Ti<sub>6</sub>SnPb [F4<sub>1</sub>32, cubic], superlattice period 2 + 2 / HSE06 hybrid DFT / theoretical bandgap energy 0.0 eV
BaAuGa [Pnma, orthorhombic] / HISS / theoretical bandgap energy 0.0 eV
CrB-type vanadium monoboride / r2SCAN+rVV10 / theoretical bandgap energy 0.0 eV [experimental value: band gap 0 eV (metallic, no gap)]
ordered LiTa<sub>0.5</sub>Nb<sub>0.5</sub>O<sub>2</sub> [P-6m2, hexagonal], superlattice period 1 + 1 / PBEsol+DMFT / theoretical bandgap energy 1.7 eV
Nb<sub>2</sub>Co [I4/mcm, tetragonal] / HSE06 hybrid DFT / theoretical bandgap energy 0.0 eV
VMoGe4 [Cmmm], 1 + 1 superlattice / HSE06 hybrid DFT / theoretical bandgap energy 0.0 eV
Pd<sub>2</sub>AgHg [P4/mmm, tetragonal] / HSE12s / theoretical bandgap energy 0.0 eV
Rb<sub>2</sub>LaReN<sub>4</sub> [I-4, tetragonal] / DFT (PBEsol) / theoretical bandgap energy 1.9 eV